DFT results

| Compound | Case | Functional | Remark | Result |
|---|---|---|---|---|
| O vacancy near the SiO2/Si(001) interface (model 2) | distance to interface 1 = 0.2 Å, in a-SiO2, Si coordination number 2 | HSE06 | one site in one model; this method missed its lab check | isotropic Si-29 hyperfine coupling of the atom with the most spin (charge state +1) -265.5 MHz |
| V_N defect in the interface region of Si4O5N2 on Si(001) | distance to interface 2 = 3.0 Å, in a-Si4O5N2, Si coordination number 3 | HSE06 | one site in one model; this method missed its lab check | isotropic Si-29 hyperfine coupling of the atom with the most spin (charge state 0) -1168.0 MHz |